Ta3CuZn2 (space group P4/mmm) | r2SCAN+rVV10 | density of states N(E) averaged over approximately EF ± 0.2 eV: 0.485 states/eV per atom
V5Cr (space group P4/mmm) | HISS | density of states N(E) averaged over approximately EF ± 0.2 eV: 0.987 states/eV per atom
CoAuIn3 (space group P3m1) | DFT (PBEsol) | density of states N(E) averaged over approximately EF ± 0.2 eV: 0.346 states/eV per atom | polycrystalline shear modulus in the Voigt-Reuss-Hill approximation: 41.97 GPa | E_Hill: 111.1 GPa | elastic stiffness coefficient c11: 151.5 GPa | elastic stiffness coefficient c12: 85.06 GPa | elastic stiffness coefficient c13: 69.20 GPa
RuIr (space group P4/mmm) | DFT-LDA | density of states N(E) averaged over approximately EF ± 0.2 eV: 0.875 states/eV per atom | average Fermi velocity: 7.241 10⁵ m/s | polycrystalline shear modulus in the Voigt-Reuss-Hill approximation: 251.2 GPa | E_Hill: 620.6 GPa | elastic stiffness coefficient c11: 765.8 GPa | elastic stiffness coefficient c12: 148.8 GPa
BaSbBi (space group Cmmm), under 4.5 GPa pressure | MVS (remark: doubtful) | density of states N(E) averaged over approximately EF ± 0.2 eV: 0.252 states/eV per atom
HfTiNi2Ge4 (space group P4mm), at 10 GPa | DFT-LDA | density of states N(E) averaged over approximately EF ± 0.2 eV: 0.644 states/eV per atom
Pd2AgSn (space group P4/mmm) | r2SCAN+rVV10 | density of states N(E) averaged over approximately EF ± 0.2 eV: 0.426 states/eV per atom
MoCu (space group Pmma), with the lattice vectors of MoPt | LDA (VWN) | density of states N(E) averaged over approximately EF ± 0.2 eV: 0.817 states/eV per atom | average Fermi velocity: 3.709 10⁵ m/s
TiTaMnNi (space group F-43m) | r2SCAN meta-GGA (remark: doubtful: the cells may be in different spin or electronic states, so their differences needn't come from the stated change) | density of states N(E) averaged over approximately EF ± 0.2 eV: 1.100 states/eV per atom | average Fermi velocity: 2.832 10⁵ m/s
ScAgZnAl (space group F-43m) | DFT (PBEsol) (remark: doubtful: the average over energy may be far from the value at the Fermi level itself, and can even change the other way) | density of states N(E) averaged over approximately EF ± 0.2 eV: 0.302 states/eV per atom
LaNi3Ag2 (space group Cmmm) | r2SCAN meta-GGA | density of states N(E) averaged over approximately EF ± 0.2 eV: 0.597 states/eV per atom | intraband plasma frequency ωp (isotropic average): 3.512 eV | bulk resistivity × MFP, directional mean: 15.32 10⁻¹⁶ Ω m²
fluorite-type AuIn2, (110) in-plane biaxial strain of +1%, no out-of-plane cell relaxation | HSE06 hybrid DFT | density of states N(E) averaged over approximately EF ± 0.2 eV: 0.311 states/eV per atom | average Fermi velocity: 13.78 10⁵ m/s | strain-induced change in total energy: 2.050 meV/atom | average in-plane stress (tensile positive): 1.029 GPa
Pt2PdSi (space group Fmmm), on the lattice of Pt2PdAl | DFT (PBEsol) | density of states N(E) averaged over approximately EF ± 0.2 eV: 0.250 states/eV per atom
Ti3HfCu2 (space group P4/mmm), with the lattice vectors of Sc3HfCu2 | r2SCAN meta-GGA | density of states N(E) averaged over approximately EF ± 0.2 eV: 1.028 states/eV per atom | spin polarisation in the vicinity of the Fermi level: 2.91 % | largest atomic spin magnetic moment: 1.010 Bohr magnetons | intraband plasma frequency ωp (isotropic average): 2.946 eV | intraband plasma frequency ωp (E ∥ ab): 3.242 eV | Drude plasma frequency for light polarized along c: 2.240 eV
MgP3 (space group R-3m), with the lattice vectors of AlP3 | optB88-vdW | density of states N(E) averaged over approximately EF ± 0.2 eV: 0.359 states/eV per atom
YZrSn4 (space group F-43m) | HSE06 hybrid DFT | density of states N(E) averaged over approximately EF ± 0.2 eV: 0.906 states/eV per atom
Ta4AlW5 (space group P4/mmm), under biaxial strain of +1% in the (001) plane | DFT-LDA | density of states N(E) averaged over approximately EF ± 0.2 eV: 0.701 states/eV per atom
La2NiZn (space group Amm2), under biaxial strain of -1.5% in the (001) plane | r2SCAN meta-GGA | density of states N(E) averaged over approximately EF ± 0.2 eV: 0.902 states/eV per atom | average Fermi velocity: 2.474 10⁵ m/s | strain-induced change in total energy: 2.133 meV/atom | average in-plane stress (tensile positive): -0.844 GPa
TaW3Ru2 (space group Cmmm) | rVV10 | density of states N(E) averaged over approximately EF ± 0.2 eV: 1.048 states/eV per atom
Ga2AlP2As (space group P-3m1), under 6 GPa pressure | optB88-vdW | density of states N(E) averaged over approximately EF ± 0.2 eV: 0.440 states/eV per atom
Nb2CP2 (space group C2/m) | HSE06+D3(BJ) | density of states N(E) averaged over approximately EF ± 0.2 eV: 0.217 states/eV per atom | polycrystalline shear modulus in the Voigt-Reuss-Hill approximation: 148.3 GPa | E_Hill: 364.0 GPa | isotropic Poisson ratio (VRH): 0.227 | polycrystalline longitudinal elastic wave velocity vl: 8.001 km s⁻¹ | aggregate shear-wave velocity VS: 4.755 km s⁻¹
HgSnBiSb (space group I2_12_12_1) | DFT-LDA | density of states N(E) averaged over approximately EF ± 0.2 eV: 0.093 states/eV per atom
Pb3Se4 (space group C2/m) | HSE12s+SOC | density of states N(E) averaged over approximately EF ± 0.2 eV: 0.417 states/eV per atom
Y3GaN (space group Pm-3m), under uniaxial strain of +1.6% in the [001] direction | HSE06 hybrid DFT | density of states N(E) averaged over approximately EF ± 0.2 eV: 0.338 states/eV per atom | strain-induced change in total energy: 2.996 meV/atom | uniaxial tensile stress (negative in compression): 2.788 GPa
B5N4Sb (space group I-4m2) | SCAN | density of states N(E) averaged over approximately EF ± 0.2 eV: 0.113 states/eV per atom
Ti2ZnN MAX phase | AM05 | density of states N(E) averaged over approximately EF ± 0.2 eV: 0.550 states/eV per atom
VCo3Al2 (space group P4/mmm) | r2SCAN meta-GGA | density of states N(E) averaged over approximately EF ± 0.2 eV: 0.580 states/eV per atom | spin polarisation in the vicinity of the Fermi level: 76.45 % | largest atomic spin magnetic moment: 1.034 Bohr magnetons
Ca2MnO3 (space group Immm) | HSE06 hybrid DFT | density of states N(E) averaged over approximately EF ± 0.2 eV: 0.109 states/eV per atom | spin polarisation in the vicinity of the Fermi level: 21.67 % | largest atomic spin magnetic moment: 3.037 Bohr magnetons
Lu2In (space group P6_3/mmc) | DFT-LDA | density of states N(E) averaged over approximately EF ± 0.2 eV: 1.180 states/eV per atom
BaPdNiGa (space group R3m) | DFT-LDA | density of states N(E) averaged over approximately EF ± 0.2 eV: 0.499 states/eV per atom | average Fermi velocity: 4.449 10⁵ m/s
NiGe (nickel germanide) (space group I4_1/amd) | GAM | density of states N(E) averaged over approximately EF ± 0.2 eV: 0.652 states/eV per atom | average Fermi velocity: 4.290 10⁵ m/s
AgAu (space group Pmma) | r2SCAN meta-GGA | density of states N(E) averaged over approximately EF ± 0.2 eV: 0.237 states/eV per atom | average Fermi velocity: 12.75 10⁵ m/s | polycrystalline shear modulus in the Voigt-Reuss-Hill approximation: 30.40 GPa | E_Hill: 84.43 GPa | isotropic Poisson ratio (VRH): 0.389 | polycrystalline longitudinal elastic wave velocity vl: 3.394 km s⁻¹